DFT results

Crystal & Case & Method & Remark & Hf-177 isotropic HFCC [MHz] & Axial part (A∥ − A$_{iso}$)/2 of the ¹⁷⁷Hf hyperfine tensor [MHz] \\
\hline
monoclinic hafnia & technetium on the hafnium site, charge +1, spin 1, about C1 symmetry, nucleus: Hf with 7 O at 2.03 to 2.24 Å, 3.41 Å from the atom with the most spin & DD-PBE0 on HSE06 geometries & hardly checked against measurements for such a metal; the isotropic part lacks core polarization & 8.71 & 0.63 \\